Formula & System & Method & Remark & Result \\
\hline
otherwise H-saturated Si(110) surface & band of the Ge-Si stretch of SiH3 bonded to Ge (mixed with the motion of the slab's own bonds; one mode per cell) at the reacting site after the step SiH4(g) → SiH3* + H* (at two bonded surface atoms (bare Ge and bare Ge)), 1.3 nm² cell & r²SCAN+rVV10 & not checked against measurements; this method's intensities are noisy on Si and Ge, and weak ones by twofold or more; the product may have lower forms & out-of-plane IR intensity per cell 0.0 km/mol \\
α-cristobalite SiO$_{2}$(101) with a single-silanol density of 4.9 nm⁻² & band of the bend of OH bonded to Hf and Si (mixed with the Si-O stretch of OH bonded to Si; motion of the slab's own bonds; one mode per cell) at the reacting site after the step O-H* + Hf(OMe)4 → O-Hf(OMe)3* + MeOH, 1.6 nm² cell & rev-vdW-DF2 & not checked against measurements; the product may have lower forms & out-of-plane IR intensity per cell 86 km/mol \\
clean Ru(0001) & band of the torsion of CH3 bonded to N (the lower in wavenumber of 2 such; 4 modes per cell) at the reacting site after the step Hf(NMe2)4 → Hf(NMe2)3* + NMe2*, 1.0 nm² cell & r²SCAN+rVV10 & not checked against measurements; the product may have lower forms & out-of-plane IR intensity per cell 0.7 km/mol \\
β-Si$_{3}$N$_{4}$(0001) (NH$_{2}$: 6.0 nm⁻², NH: 6.0 nm⁻²) & band of the symmetric N-H stretch of weakly hydrogen-bonded NH2 bonded to Si (5 modes per cell) at the reacting site before the step N-H* + Hf(NEtMe)4 → N-Hf(NEtMe)3* + HNEtMe, 1.5 nm² cell & rev-vdW-DF2 & not checked against measurements & out-of-plane IR intensity per cell 0.1 km/mol \\
hydrogen-terminated 4H-SiC(000$\bar{1}$) surface with bilayer-high steps & band of the Si-H stretch of SiH bonded to three C (one mode per cell) at the reacting site before the step SiH2(g) + H* → SiH3* (at a surface Si atom at a step's edge; with very narrow terraces), 2.6 nm² cell & rev-vdW-DF2 & not checked against measurements & out-of-plane IR intensity per cell 5.6 km/mol \\
Ge(110) with each topmost Ge atom capped by a single H & band of the Ge-H stretch of GeH bonded to three Ge (12 modes per cell), 1.4 nm² cell & r²SCAN+rVV10 & not checked against measurements; this method's intensities are noisy on Si and Ge, and weak ones by twofold or more & out-of-plane IR intensity per cell 200 km/mol \\
hydroxylated α-Al$_{2}$O$_{3}$(0001) (15.3 bridging OH/nm²) & band of the bend of OH bonded to two Al (the 2nd highest in wavenumber of 3 such; 2 modes per cell) at the reacting site before the step O-H* + SiCl4 → O-SiCl3* + HCl, 1.4 nm² cell & GGA-PBEsol & not checked against measurements; less sure, as it couples to atoms that were held; rough, from few k-points & absolute IR intensity A per cell (E ∥ surface, both directions summed) 320 km/mol \\
saturated AlN(10$\bar{1}$0) with one Al–NH$_{2}$ bond per topmost Al and one N–H bond per topmost N & band of the N-H stretch of weakly hydrogen-bonded NH bonded to three Al (2 modes per cell) at the reacting site before the step N-H* + HfCl4 → N-HfCl3* + HCl, 0.9 nm² cell & GGA-PBEsol & not checked against measurements & out-of-plane IR intensity per cell 47 km/mol \\
amorphous Si$_{2}$N$_{2}$O surface carrying 1.7 × 10¹⁴ NH$_{2}$, 3.4 × 10¹⁴ OH and 3.4 × 10¹⁴ NH per cm² & band of the antisymmetric Si-N stretch of NH bonded to two Si (mixed with the Si-O stretch of OH bonded to Si; 2 modes per cell), 1.2 nm² cell & rev-vdW-DF2 & not checked against measurements; one small patch, and a learned potential made the glass & out-of-plane IR intensity per cell 66 km/mol \\
hydroxylated bixbyite In$_{2}$O$_{3}$(111) slab carrying 3.4 bridge-bonded OH per nm² & band of the O-H stretch of OH bonded to two In (one mode per cell) at the reacting site before the step O-H* + MoO2Cl2 → O-MoO2Cl* + HCl, 1.8 nm² cell & GGA-PBEsol & not checked against measurements & out-of-plane IR intensity per cell 15 km/mol \\
clean AlAs(110) & band of the skeletal bend at C bonded to As and three C (mixed with the C-C stretch of CH3 bonded to C; rock of CH3 bonded to C; the highest in wavenumber of 3 such; 2 modes per cell) at the reacting site after the step AsH2C(CH3)3(g) → AsHC(CH3)3* + H* (at two bonded surface atoms (bare Al and bare As)), 1.4 nm² cell & r²SCAN+rVV10 & not checked against measurements; the product may have lower forms & out-of-plane IR intensity per cell 0.8 km/mol \\
OH-covered monoclinic HfO$_{2}$($\bar{1}$11) (2.3 terminal OH nm⁻², 2.3 bridging OH nm⁻²) & band of the bend of OH bonded to two Hf (mixed with the skeletal bend at OH bonded to two Hf; symmetric Hf-O stretch of OH bonded to two Hf; the 5th highest in wavenumber of 5 such; 2 modes per cell) at the reacting site after the step O-H* + HfBr4 → O-HfBr3* + HBr, 1.3 nm² cell & GGA-PBEsol & not checked against measurements; the product may have lower forms; less sure, as it couples to atoms that were held & out-of-plane IR intensity per cell 18 km/mol \\
OH-covered monoclinic ZrO$_{2}$($\bar{1}$11) (2.3 terminal OH nm⁻², 2.3 bridging OH nm⁻², 2.3 H$_{2}$O nm⁻²) & band of the O-H stretch of OH bonded to Zr (3 modes per cell), 1.3 nm² cell & GGA-PBEsol & not checked against measurements & out-of-plane IR intensity per cell 23 km/mol \\
clean Co(0001) & band of the up-and-down vibration of H bonded to three Co (one mode per cell) at the reacting site after the step EtSH → SEt* + H* (EtSH dissociates at a bond to H), 0.8 nm² cell & r²SCAN+rVV10 & not checked against measurements; the product may have lower forms & out-of-plane IR intensity per cell 0.0 km/mol \\